First-principles data

With DFT-HSE06, we obtain for Sr₂Fe₂OS₂Cl₂ (space group No. 139) an elastic constant C44 of 25.17 GPa, a largest spin moment on one atom of 3.571 μB and a Poisson's ratio (Hill average) of 0.306. With DFT-PBEsol, we obtain for CsNaSn₂Cl₆ (space group No. 146) an elastic constant C44 of 5.69 GPa. With DFT-PBEsol, we obtain for ZnHg₅Se₄Te₂ (space group No. 156) an elastic constant C44 of 12.64 GPa, a Poisson's ratio (Hill average) of 0.366, a longitudinal speed of sound in a polycrystal of 2.950 km/s, a transverse speed of sound in a polycrystal of 1.356 km/s and an elastic Debye temperature of 147.0 K. Calculations on Mg₂MnHgTe₄ (space group No. 156) with SevenNet-0+D3(BJ) (machine-learned potential) (remark: not the ground state) yield an elastic constant C44 of 6.29 GPa, a Poisson's ratio (Hill average) of 0.414, a longitudinal speed of sound in a polycrystal of 2.993 km/s, a transverse speed of sound in a polycrystal of 1.145 km/s and an elastic Debye temperature of 120.6 K.